pristine (-111) facet of m-ZrO2, C atom (in CHO2; bonded to H and 2 O) of reacted HCOOH (split into CHO2 (on Zr) and H (on O)), coverage 0.75 per nm² | r2SCAN ΔSCF on r2SCAN+rVV10 geometries (remark: not checked against measurements; other products may be lower; less sure, as electrons probably drifted into a level that the hole pulls down) | C 1s core-level shift relative to C bonded to H and 2 O in gas-phase HCOOH: -1.78 eV | final-state (screening) part of the C 1s shift (relative to C bonded to H and 2 O in gaseous HCOOH): -2.22 eV
amorphous InGaZnO4 bearing 6.9 OH groups per square nanometer, C atom (bonded to 3 H and C; one of 3 alike) of intact adsorbed InEt3, coverage 0.86 per nm² | PBEsol ΔSCF on r2SCAN+rVV10 geometries (remark: not checked against measurements; one small patch, and a learned potential made the glass; the surface is metastable, as it has a lower form) | core-level C 1s binding-energy shift (relative to C bonded to 3 H and C in gaseous InEt3): -1.12 eV
AlN(10-10) (clean surface), C atom (in C2H6N; bonded to 3 H and N; one of 2 alike) of reacted SiMe2(NMe2)2 (split into C4H12NSi (on Al and N) and C2H6N (on Al)), coverage 1.08 per nm² | PBEsol ΔSCF on r2SCAN+rVV10 geometries (remark: not checked against measurements; other products may be lower) | C 1s core-level shift with respect to C bound to 3 H and N in gaseous bis(dimethylamino)dimethylsilane: -0.84 eV
Ir(111)-(2×2) with 0.25 ML of O in fcc sites, C atom (bonded to 3 H and N; one of 8 alike) of intact adsorbed Zr(NMe2)4, coverage 0.98 per nm² | RPBE ΔSCF on r2SCAN+rVV10 geometries (remark: not checked against measurements) | C 1s binding energy plus the adsorbate-free surface's work function, minus the 1s binding energy of C bonded to 3 H and N in gas-phase Zr(NMe2)4: -0.83 eV
adsorbate-free W(110), C atom (in C6H15NSi; bonded to H, N and 2 C; one of 2 alike) of reacted SiH3(NiPr2) (split into C6H16NSi (on W) and H (on W)), coverage 0.88 per nm² | r2SCAN ΔSCF on r2SCAN+rVV10 geometries (remark: not checked against measurements; other products may be lower) | core-level C 1s binding-energy shift (relative to C bonded to H, N and 2 C in gaseous SiH3(NiPr2), after adding the adsorbate-free surface's work function): -0.75 eV | initial-state part of the C 1s shift (relative to C bonded to H, N and 2 C in gaseous SiH3(NiPr2), after adding the adsorbate-free surface's work function): 1.45 eV | final-state (screening) part of the C 1s shift (relative to C bonded to H, N and 2 C in gaseous SiH3(NiPr2), after adding the adsorbate-free surface's work function): -2.20 eV
adsorbate-free Rh(111), C atom (bonded to 2 H, and to 3 Rh of the surface) of intact adsorbed CH2, coverage 1.01 per nm² | RPBE ΔSCF on r2SCAN+rVV10 geometries (remark: not checked against measurements; at best metastable, as a reacted form is lower) | work-function-corrected C 1s binding energy shift vs. C with 4 bonded H neighbours in CH4 vapour (Φ of the adsorbate-free surface added): -2.13 eV
clean Si-Co-Si trilayer-terminated CoSi2(111), C atom (in C4H10AlO; bonded to 3 H and C; one of 2 alike) of reacted AlMe2(OiPr) (split into C4H10AlO (on Co and Si) and CH3 (on Si)), coverage 0.91 per nm² | PBEsol ΔSCF on r2SCAN+rVV10 geometries (remark: not checked against measurements; other products may be lower; the hole is probably overscreened in this small cell) | core-level C 1s binding-energy shift (relative to C bonded to 3 H and C in gaseous AlMe2(OiPr), after adding the adsorbate-free surface's work function): 0.08 eV
adsorbate-free Mo(110), C atom (bonded to 3 H and C; C-C 1.50 Å) of intact adsorbed acetone, coverage 0.89 per nm² | RPBE ΔSCF on r2SCAN+rVV10 geometries (remark: not checked against measurements) | core-level C 1s binding-energy shift (relative to C bonded to 3 H and C in gaseous acetone, after adding the adsorbate-free surface's work function): -1.93 eV